Simulation summary

compound	space group	case	theory	remark	result
zinc-blende BP	-	lanthanum at the boron position, charge +1, 1 unpaired electron, La relaxed off the site	r²SCAN	rough, as its electronic state depends on the k-points; rough, as an atom is too loosely held to be harmonic	La self-force constant along the softest principal axis 6.6 eV/Å²; on-site force constant of La along the intermediate principal axis 17.6 eV/Å²; on-site force constant of La along the stiffest direction 24.9 eV/Å²
a-In-Ga-O (cation ratio In:Ga = 3:1)	-	In atom (bonded to 4 O; 3.63 Å from the defect) at an O vacancy holding one H (charge +1; as H on metal; the missing O was bonded to 3 In and 1 Ga; nearest metals In at 2.1 Å, In at 2.1 Å, Ga at 2.4 Å, In at 2.6 Å and In at 3.6 Å)	HSE06 on r2SCAN geometries	such values missed their lab check, which had only other elements; a learned potential made the glass	¹¹⁵In NMR quadrupolar coupling parameter C_Q 242 MHz
decomposition of Al(C2H5)2(Cp)* into Al(C<sub>2</sub>H<sub>5</sub>)<sub>2</sub>* and (Cp)* on Al/Rh-terminated RhAl(110)	-	-	harmonic transition-state theory on RPBE//rev-vdW-DF2	an adsorbate's ring lies on the surface, and has nearly left its metal	log10 of the forward rate constant in s⁻¹ at 200 °C 8.9; log10 of the forward rate constant in s⁻¹ at 300 °C 9.9; log10 of the forward rate constant in s⁻¹ at 400 °C 10.6
Ru(0001)/a-SiO<sub>2</sub>/Ru(0001) stack with 1.1 extra O atoms per nm²	-	Si atom (bonded to 3 O at 1.61 to 1.67 Å and 1 Si at 2.51 Å; 1.2 Å from the defect's centre; 3.5 Å into the amorphous SiO2 from the electrode's outer plane) at an O vacancy (3.8 Å into the amorphous SiO2 from the electrode's outer plane) in a stack	PBEsol ΔSCF on r2SCAN geometries	atoms' shifts narrowly missed their lab check; one small model of the interface; the shift's zero is unsure by a few tenths of an eV; the frozen core made Si's shifts 12% too large in test molecules	Si 2p XPS chemical shift from the mean binding energy 3–5.5 Å from the metal electrode in defect-free amorphous SiO<sub>2</sub> -1.46 eV; initial-state term of ΔE<sub>B</sub>(Si 2p) relative to the mean E<sub>B</sub> at 3–5.5 Å from the metal in defect-free amorphous SiO<sub>2</sub> -0.44 eV; final-state contribution to the Si 2p core-level shift relative to the average line 3 to 5.5 Å from the metal in defect-free amorphous SiO<sub>2</sub> -1.02 eV
aqueous oxidation of the Si-Sb bond of Si(OH)3-SbH2 (a cluster model of antimony-doped silicon) by peracetic acid	-	3 further explicit waters, etchant at 1 mol/L, a second alternative to the lowest path found, multistep oxidation	r2SCAN-D4/SMD//B3LYP-D4	this method missed its lab check; rough, as a constrained structure stands in for a saddle	largest free energy barrier at 25 °C measured from the reactants or any preceding minimum 36.8 kJ mol⁻¹
diamond cubic Si	Fd-3m	gold–sulfur complex (Au<sub>Si</sub>–S<sub>Si</sub>), in its lowest form at each charge	HSE06	the spin is unsure	ε(+1/0) − E<sub>VBM</sub> at ΔV/V = -1.5% (hydrostatic) 0.522 eV; ε(+1/0) − E<sub>VBM</sub> at ΔV/V = +1.5% (hydrostatic) 0.534 eV; (+1/0) transition level above the valence band maximum under -2% biaxial (001) in-plane strain, for the lowest-energy orientation 0.340 eV; (+1/0) transition level above the valence band maximum under +2% biaxial (001) in-plane strain, for the lowest-energy orientation 0.285 eV; thermodynamic transition level (+1/0) relative to the valence band maximum, uniaxial stress along [110] giving -1% strain, energetically preferred orientation 0.422 eV; thermodynamic transition level (+1/0) relative to the valence band maximum, uniaxial stress along [110] giving +1% strain, energetically preferred orientation 0.483 eV
gaseous AlOCl	-	name: chlorooxoaluminium	binary-encounter-Bethe (BEB) theory on G0W0 levels//ωB97X-D3(BJ)	not checked against measurements	electron energy at which the ionization cross section peaks 72 eV
α-cristobalite SiO<sub>2</sub>(101) with 4.9 × 10¹⁴ NH<sub>2</sub> cm⁻²	-	etch step (*O)3Si(NH2) + HF(g) → (*O)3SiF + NH3(g) (HF replacing NH2, with a neighbouring group of the surface as the proton's relay), 1.63 nm² cell	r2SCAN+rVV10	the surface is metastable, as it has a lower form	d(Si–F) of the new bond in the product 1.59 angstrom; d(N–H) of the new bond in the product 1.01 angstrom
TiO* dissociation to Ti* + O* at the N/Ti-terminated TiN(100) surface	-	-	harmonic transition-state theory on rev-vdW-DF2	this method missed its lab check on barriers	log10 of the forward rate constant in s⁻¹ at 200 °C -12.5; log10 of the forward rate constant in s⁻¹ at 300 °C -8.1; log10 of the forward rate constant in s⁻¹ at 400 °C -5.0; log10 of the reverse rate constant in s⁻¹ at 300 °C, per site at unit coverages 11.0
CH<sub>2</sub>C(CH)NH<sub>2</sub>* → CH<sub>2</sub>C(CH)NH* + H*, Al/Cu-terminated θ-CuAl<sub>2</sub>(101)	-	-	harmonic transition-state theory on optB88-vdW//rev-vdW-DF2	the same calculation in rev-vdW-DF2 missed its lab check on barriers; a pose that displaces a surface atom is lower	log10 of the reverse rate constant in s⁻¹ at 300 °C, per site at unit coverages 1.3
GaN(10-10), with one F on each top Ga and one H on each top N	-	N atom (in C8H25HfN4; bonded to 2 C and Hf; one of 3 alike) of reacted Hf(NMe2)4 (turned into C8H25HfN4 (with H from the slab, on F)), coverage 1.01 per nm²	HSE06 ΔSCF on r2SCAN+rVV10 geometries	its lab check passed, but had no case like this; other products may be lower	E<sub>B</sub>(N 1s) (adsorbate-free surface E<sub>vac</sub> = 0, calibrated to one experimental line) 403.70 eV; N 1s CLS relative to the substrate component -0.17 eV
a-In-Zn-O (cation ratio In:Zn = 1:2)	-	hydroxyl's O at an O vacancy holding two H (charge +2)	LAK on r2SCAN geometries	such values missed their lab check; a learned potential made the glass	mean abs(C_Q) of ¹⁷O over 7 sites 5.63 MHz; 7-site minimum of the magnitude of C_Q = eQV_zz/h for O-17 4.56 MHz; ¹⁷O NMR quadrupolar coupling magnitude abs(C_Q), highest of 7 sites 6.88 MHz; 1σ dispersion in the magnitude of C_Q (e²qQ/h) for ¹⁷O over 7 sites 0.91 MHz
a-In-Ga-O (cation ratio In:Ga = 1:5)	-	O atom (neighbours Ga at 1.88 Å (which has 4 O), Ga at 2.08 Å (6 O), In at 2.25 Å (6 O), In at 2.40 Å (6 O)), defect-free, quenched sample 2, 1 eV broadening, energy scale calibrated to ZnO's measured peak	LAK with a full core hole on r2SCAN geometries	not checked against measurements; a learned potential made the glass	peak absorption cross section at the oxygen K edge (1st peak out of 3) 1.29 Mb; X-ray absorption cross-section σ at the 2nd of 3 O K-edge peaks 0.65 Mb; maximum cross-section of the 3rd of 3 peaks in the O K-edge absorption spectrum 0.64 Mb
gaseous RuOCl2F2	-	-	ωB97X-D3(BJ)	-	net dipole moment 2.13 D
theta-Al2O3	C2/m	Ga on Al's site next to Si on Al's site, charge 0, spin 1/2, on the Al site with 4 O at a mean 1.77 Å and the Al site with 4 O at a mean 1.77 Å, about C1 symmetry, nucleus: O with 1 Si at 1.66 Å, 1 Al at 1.80 Å and 1 Ga at 1.95 Å, 1.66 Å from the atom with the most spin	HSE06	this charge is never the stable one	isotropic hyperfine interaction with the oxygen-17 nucleus -210 MHz; A<sub>dip</sub>(¹⁷O) (A∥ = A<sub>iso</sub> + 2A_dip) -20.6 MHz; oxygen-17 quadrupole coupling constant (QCC) 4.24 MHz; quadrupolar asymmetry parameter η<sub>Q</sub> 0.55; spin density integrated over the atom's Voronoi cell 0.134 electrons; net s-electron spin within the atom's projector augmented-wave sphere 0.022 electrons
diamond (C)	-	substitutional chlorine dopant, net spin 1 μB at charge +2 and 2 μB at charge +1	DD-r2SCAN	the spin is unsure; such values missed their lab check	free-to-bound emission linewidth at 0 K (hole capture in charge state +1) 0.36 eV